4H-SiC, point defect C$_{\mathrm{i}}$, 4H polytype, charge +1, spin 1/2, about C1 symmetry, nucleus: C with 1 C at 1.31 Å and 2 Si at 1.82 to 1.83 Å, part of the defect and with the most spin
functional: hybrid DFT (HSE06)
¹³C Fermi contact term a: 30.9 MHz
dipolar part of the ¹³C hyperfine interaction, (A∥ − A$_{iso}$)/2: 46.1 MHz
spin-up minus spin-down electron count in the atom's Voronoi cell: 0.433 electrons
N$_{s}$↑ − N$_{s}$↓ in the atom's PAW sphere: 0.012 electrons
site-projected net spin of p character (PAW sphere): 0.233 electrons

diamond (C), point defect Cl$_{\mathrm{C}}$, charge -1, spin 1, about C2v symmetry, nucleus: C with 4 C at 1.53 to 1.55 Å, 2.33 Å from the atom with the most spin, mean of 2 alike
functional: PBEsol on HSE06 geometries
¹³C Fermi contact term a: 9.17 MHz
dipolar part of the ¹³C hyperfine interaction, (A∥ − A$_{iso}$)/2: 0.73 MHz
spin-up minus spin-down electron count in the atom's Voronoi cell: 0.017 electrons